Simulation summary

P substituting for Ti at the (131) twin boundary in C54 TiSi2, one solute atom per 0.73 nm², with a the shortest axis and c the longest
functional: RPBE
remark: not checked against measurements
lowest segregation energy, referenced to a substitutional site in bulk TiSi₂ (negative values favour segregation): -1.06 eV